First-principles data

| crystal | space group | system | method | remark | result |
|---|---|---|---|---|---|
| WMoS3Se | P-6m2 | - | r2SCAN+D3(BJ) | - | lattice constant a 3.199 angstrom; c-axis lattice parameter 25.10 angstrom |
| ordered InP0.5Sb0.5 | #156 | phosphorus-site germanium (Ge_{P}), site fraction 1/9 | r²SCAN | - | lattice constant a 4.379 angstrom; c-axis lattice parameter 7.320 angstrom; average bond length at the dopant site (4 nearest neighbors) 2.624 angstrom; relative change in mean atomic volume 0.292 % |
| tantalum disulphide | #166 | sulfur-site germanium (Ge_{S}) (site 1 of 2), 6.25% Ge substitution | r2SCAN+rVV10 | - | lattice constant a 3.368 angstrom; c-axis lattice parameter 36.07 angstrom; average bond length at the dopant site (3 nearest neighbors) 2.611 angstrom; relative change in mean atomic volume 0.082 % |
| polonium(IV) oxide | #225 | polonium-site bismuth (Bi_{Po}), site fraction 1/16 | r²SCAN | - | lattice constant a 5.457 angstrom; average bond length at the dopant site (8 nearest neighbors) 2.379 angstrom; relative change in mean atomic volume 0.211 % |
| YSc2Ga3N6 (yttrium scandium gallium nitride) | #12 | gallium-site aluminum (Al_{Ga}) (site 1 of 2), site fraction 1/9 | r²SCAN | - | lattice constant a 5.449 angstrom; b-axis lattice constant 9.566 angstrom; c-axis lattice parameter 5.299 angstrom; average bond length at the dopant site (6 nearest neighbors) 2.133 angstrom; relative change in mean atomic volume -0.545 % |
| LaLu2TaO7 (lanthanum lutetium tantalum oxide) | #63 | tantalum-site tungsten (W_{Ta}), site fraction 1/4 | r²SCAN | - | lattice constant a 7.462 angstrom; b-axis lattice constant 10.44 angstrom; c-axis lattice parameter 7.518 angstrom; average bond length at the dopant site (6 nearest neighbors) 1.978 angstrom; relative change in mean atomic volume -0.261 % |
| Sr2Pd2CuGe3 (strontium palladium copper germanide) | #6 | - | r²SCAN | doubtful: a label or description may not fit the structure that was computed | lattice constant a 4.496 angstrom; b-axis lattice constant 4.356 angstrom |
| HgO | C2/c | Cu substituting for Hg, 1 in 18 | r2SCAN+D3(BJ) | - | lattice constant a 6.287 angstrom; b-axis lattice constant 3.489 angstrom; c-axis lattice parameter 6.513 angstrom; average bond length at the dopant site (2 nearest neighbors) 1.903 angstrom; relative change in mean atomic volume -3.085 % |
| NbRu3Si2 (niobium ruthenium silicide) | #123 | ruthenium-site nickel (Ni_{Ru}) (13-fold site), site fraction 1/12 | r²SCAN | - | lattice constant a 2.882 angstrom; c-axis lattice parameter 9.650 angstrom; average bond length at the dopant site (13 nearest neighbors) 2.721 angstrom; relative change in mean atomic volume -0.625 % |
| A15 Nb3Al | Pm-3n | Pb substituting for Nb, 1 in 24 | r²SCAN | - | lattice constant a 5.207 angstrom; average bond length at the dopant site (14 nearest neighbors) 3.107 angstrom; relative change in mean atomic volume 1.393 % |
| Bi3Sb3S4Te5 | #1 | bismuth-site magnesium (Mg_{Bi}) (next to 3 S and 3 Te), site fraction 1/6 | rVV10 | - | lattice constant a 4.219 angstrom; b-axis lattice constant 10.13 angstrom; c-axis lattice parameter 11.23 angstrom; average bond length at the dopant site (6 nearest neighbors) 2.948 angstrom; relative change in mean atomic volume -1.996 % |
| W9NiSi6 (tungsten nickel silicide) | #5 | - | r²SCAN | - | lattice constant a 10.74 angstrom; b-axis lattice constant 9.552 angstrom; c-axis lattice parameter 4.902 angstrom |
| TiSn3S6Se2 | #156 | - | r2SCAN+D3(BJ) | - | lattice constant a 3.647 angstrom; c-axis lattice parameter 23.90 angstrom |
| Mg2SiO4 | Fd-3m | Pb substituting for Mg, 1 in 8 | HSE | - | lattice constant a 8.261 angstrom; average bond length at the dopant site (6 nearest neighbors) 2.344 angstrom; relative change in mean atomic volume 7.644 % |
| ordered LaPd2As1.5P0.5 | #115 | - | r²SCAN | - | lattice constant a 4.453 angstrom; c-axis lattice parameter 9.741 angstrom |
| intermetallic CoPt9Cu2 | #123 | - | r²SCAN | - | lattice constant a 3.866 angstrom; c-axis lattice parameter 11.60 angstrom |